Computed values

## HgPtTe (F-43m)
r²SCAN+rVV10 results
crystal density: 12.59 g/cc
energy relative to competing phases: 264 meV/atom
energy of cohesion: 3.16 eV/atom
DOS at the Fermi level: 0.39 per eV per atom

## CsInWO4Br2 (C2/m), temperature: 300
Boltzmann equation in r²SCAN results
mean relative phonon linewidth at 300 K (BTE, r2SCAN): 8.92 %